HSE06 gives Cd2Si2As3P(101) in C2, No. 5 (As-terminated, with Cd2Si2AsP beneath, from the bulk band edges) an electron affinity of 3.81 eV.

HSE06 gives the (101) surface of BaCu2S2 in I4/mmm (ending in half a plane of Ba over Cu, from the bulk band edges) an electron affinity of 1.49 eV.

HSE06 gives CoMnV4O12(010) in P1, No. 1 (terminated by O (out of VO), with V (out of VO) and 2 O beneath, from the bulk band edges) an electron affinity of 5.48 eV.

r²SCAN gives the (110) surface of Ca3SiO in Pm-3m (ending in half a plane of Ca over CaSiO, from the bulk band edges) (remark: The ionisation energy lies outside the usual range, so it may be wrong) an electron affinity of 1.41 eV.

HSE06 gives the (10-11) surface of CsNdTe2 in R-3m (ending in half a plane of Cs over Te, from the bulk band edges) (remark: 4f levels left out) an electron affinity of 2.52 eV.

HSE06 predicts that tetragonal spinel manganomanganic oxide(001) (terminated by half a plane of Mn, with Mn2O4 beneath, from the bulk band edges) has an electron affinity of 3.31 eV.

r²SCAN predicts that the (110) surface of CaSeO4 in Cmce (ending in O over O and CaSe, from the bulk band edges) has an electron affinity of 3.70 eV.

r²SCAN+rVV10 gives the (010) face of In2Se3 (indium sesquiselenide) in Cc, No. 9 (InSe2-terminated, with Se beneath, from the bulk band edges) an electron affinity of 4.59 eV. Experiment gives In2Se3 (α) an electron affinity of 3.6 eV (nanostructure, 57 nm thick nanosheet).

HSE06 predicts that C8H10BaN2O7(110) in C2/c, No. 15 (H-terminated, with BaHO beneath, from the bulk band edges) has an electron affinity of 0.95 eV.

HSE06 predicts that Mg3Hg2Se5(100) in I-4m2, No. 119 (Mg3Hg2Se5-terminated, with Mg3Hg2Se5 beneath, from the bulk band edges) has an electron affinity of 4.66 eV.

r²SCAN+U predicts that the (110) face of Fe2GeO4 (iron(II) orthogermanate) in I4_1/a, No. 88 (Fe2O4-terminated, with Ge beneath, from the bulk band edges) has an electron affinity of 3.55 eV.

HSE06 gives the (211) surface of cubic K2TeCl6 in Fm-3m (ending in KCl (out of K2TeCl2) over half a plane of Cl and K2TeCl2, from the bulk band edges) an electron affinity of 3.51 eV.